DFT results

RPBE on rescaled r²SCAN geometries run on NiAl [Pm-3m, No. 221], unsupported 0.72-nm-thick nanosheet with (100) faces, made, 5 atomic layers, both faces Al-terminated, with 6.1 O atoms/nm² adsorbed in an ordered layer on the top face (remark: this method missed its lab check on elements' work functions) finished: work function (mean of the top and bottom faces) = 4.59 eV
rev-vdW-DF2 run on Me-amd/Ru(10-11) adlayer system, 1.59 nm² cell, Me-amd: N,N'-dimethylacetamidinate finished: work function (0.6 per nm²) = 4.37 eV, mean Bader charge per adsorbate (0.6 per nm²) = -0.57 e, work function (1.3 per nm²) = 3.80 eV, mean Bader charge per adsorbate (1.3 per nm²) = -0.64 e, work function (1.9 per nm²) = 3.38 eV, mean Bader charge per adsorbate (1.9 per nm²) = -0.68 e
rev-vdW-DF2 run on an adlayer of CO on Si-terminated TaSi2(10-12), 1.53 nm² cell finished: work function (0.7 per nm²) = 4.99 eV, mean Bader charge per adsorbate (0.7 per nm²) = -0.38 e, work function (2.0 per nm²) = 5.19 eV, mean Bader charge per adsorbate (2.0 per nm²) = -0.40 e, work function (3.9 per nm²) = 5.38 eV, mean Bader charge per adsorbate (3.9 per nm²) = -0.39 e
RPBE//r²SCAN+rVV10 run on Pt(111) slab, initially bare, with Cl surface coverage of 15.0 atoms per square nanometre, 0.80 nm² cell (remark: a rebuilt layer, which a real surface needn't reach; r2SCAN+rVV10 missed its lab check on level shifts; r2SCAN+rVV10's magnetism here may be an artefact) finished: work function = 6.77 eV, change in work function from the unmodified surface = 1.27 eV
rev-vdW-DF2 run on NH/Rh(211), 1.07 nm² cell finished: work function (0.9 per nm²) = 4.89 eV, mean Bader charge per adsorbate (0.9 per nm²) = -0.52 e, work function (3.7 per nm²) = 4.25 eV, mean Bader charge per adsorbate (3.7 per nm²) = -0.55 e, work function (5.6 per nm²) = 3.95 eV, mean Bader charge per adsorbate (5.6 per nm²) = -0.57 e
r²SCAN+rVV10 run on coherent epitaxial Fe layer on an fcc Co(110) substrate, 3 monolayers finished: work function = 3.91 eV, shortest distance from the first layer to substrate Co = 2.42 Å, Bader charge per atom of the first layer = 0.13 e, magnitude of the top layer's Hirshfeld spin moment per atom = 3.19 μB, top layer's d-band centre relative to the Fermi level = -1.44 eV
rev-vdW-DF2 run on an adlayer of MeCp on Si-terminated ZrSi2(021) (axes c < a < b), 0.92 nm² cell finished: work function (4.4 per nm²) = 3.80 eV, mean Bader charge per adsorbate (4.4 per nm²) = -0.62 e, work function (5.5 per nm²) = 3.66 eV, mean Bader charge per adsorbate (5.5 per nm²) = -0.63 e
rev-vdW-DF2 run on CH₃O* adlayer on C49-TiSi₂(021) (Si termination, a < c < b), 1.36 nm² cell (remark: the surface itself rearranges; may be far too high, as forms that rebuild the surface were set aside) finished: work function (12.5 per nm²) = 2.52 eV, mean Bader charge per adsorbate (12.5 per nm²) = -0.83 e
r2SCAN meta-GGA run on RhAl [Pm-3m, No. 221], unsupported 1.12-nm-thick nanosheet with (111) faces, made, 13 atomic layers, both faces Al-terminated (remark: this method missed its lab check on elements' work functions) finished: work function = 4.63 eV
PBEsol on rescaled r²SCAN geometries run on WSi₂ [I4/mmm, No. 139], unsupported 0.68-nm-thick nanosheet with (110) faces, made, 3 atomic layers, with 5.6 Cl atoms/nm² adsorbed in an ordered layer on the top face (remark: this method missed its lab check on elements' work functions) finished: work function (mean of the top and bottom faces) = 5.11 eV
PBEsol on rescaled r²SCAN geometries run on IrAl [Pm-3m], free-standing 1.82 nm thick (111) film, 21 atomic layers, both faces Al-terminated (remark: this method missed its lab check on elements' work functions) finished: work function = 4.74 eV
r²SCAN+rVV10 run on W(110) (clean surface), inhibitor layer of trimethoxy(propyl)silane (bound by Si(nPr)(OMe)3 → SiC5H13O2* + CH2O* + ½ H2), 1.48 nm² cell, 0.7 molecules per nm² finished: work function = 3.78 eV
r2SCAN meta-GGA run on IrSi [Pnma], free-standing 0.44 nm diameter [100] nanowire, 6 atoms per repeat, as Ir3Si3 (remark: this method missed its lab check on elements' work functions; partly reconstructed from the ideal cut; magnetic here, unlike the bulk, perhaps spuriously; counted from a Fermi level inside its gap) finished: work function = 4.53 eV
r2SCAN meta-GGA run on CoSi₂ [Fm-3m, No. 225], unsupported 0.82-nm-thick nanosheet with (111) faces, made, 8 atomic layers, both faces Si-terminated and cut 1.53 Å above the next Si layer (remark: this method missed its lab check on elements' work functions) finished: work function = 5.82 eV
rev-vdW-DF2 run on PF₃ adsorbed on Ni/Si-terminated NiSi(111), 1.16 nm² cell finished: work function (0.9 per nm²) = 4.95 eV, mean Bader charge per adsorbate (0.9 per nm²) = -0.03 e, work function (1.7 per nm²) = 4.98 eV, mean Bader charge per adsorbate (1.7 per nm²) = -0.02 e, work function (2.6 per nm²) = 5.04 eV, mean Bader charge per adsorbate (2.6 per nm²) = -0.02 e
PBEsol on rescaled r²SCAN geometries run on Os [P6₃/mmc, No. 194], unsupported 1.9-nm-thick nanosheet with (10-10) faces, made, 16 atomic layers, both faces Os-terminated and cut 0.79 Å above the next layer (remark: this method missed its lab check on elements' work functions) finished: work function = 5.21 eV
rev-vdW-DF2 run on an adlayer of atomic F on Ir(111), 1.03 nm² cell finished: work function (1.0 per nm²) = 6.08 eV, mean Bader charge per adsorbate (1.0 per nm²) = -0.57 e, work function (3.9 per nm²) = 6.85 eV, mean Bader charge per adsorbate (3.9 per nm²) = -0.51 e, work function (5.8 per nm²) = 7.30 eV, mean Bader charge per adsorbate (5.8 per nm²) = -0.50 e
rev-vdW-DF2 run on OH/Al₃Ti(110) adlayer system with Al termination, 1.4 nm² cell finished: work function (0.7 per nm²) = 4.11 eV, mean Bader charge per adsorbate (0.7 per nm²) = -0.96 e
rev-vdW-DF2 run on Zn/1H-TaS₂ free-standing monolayer with one S2 double vacancy, both S atoms of a column removed (one Zn atom), where it lands, in a periodic sheet of 46 atoms finished: work function (on the atom's side) = 5.68 eV
r²SCAN+rVV10 run on clean TiN (100) facet, full inhibitor layer of methoxytrimethylsilane (bound by SiMe3(OMe) → SiC4H11O* + ½ H2), 1.78 nm² cell, 2.2 molecules per nm² (remark: its electronic state is in doubt; this layer may not form) finished: work function = 2.77 eV
PBEsol on rescaled r²SCAN geometries run on PtAl [P2₁3, No. 198], unsupported Ø 0.42 nm nanowire with [111] axial orientation, made, 8 atoms per repeat, as Al4Pt4 (remark: this method missed its lab check on elements' work functions; partly reconstructed from the ideal cut; counted from a Fermi level inside its gap) finished: work function = 4.19 eV
rev-vdW-DF2 run on SiCl on CsCl-type RuSi(110) with mixed Ru/Si termination, 0.97 nm² cell (remark: at best metastable in rev-vdW-DF2) finished: work function (8.2 per nm²) = 5.03 eV, mean Bader charge per adsorbate (8.2 per nm²) = 0.26 e
rev-vdW-DF2 run on CH₃ overlayer on δ-Ni₂Si(100) with Ni termination (Miller indices for b < a < c), 1.05 nm² cell (remark: the surface itself rearranges; at best metastable in rev-vdW-DF2; may be far too high, as forms that rebuild the surface were set aside) finished: work function (12.4 per nm²) = 4.31 eV, mean Bader charge per adsorbate (12.4 per nm²) = -0.42 e
r²SCAN+rVV10 run on Mo(110) (clean surface), inhibitor layer of benzotriazole (bound by benzotriazole → C6H5N3*), 1.54 nm² cell, 0.7 molecules per nm² (remark: sensitive to the site) finished: work function = 4.26 eV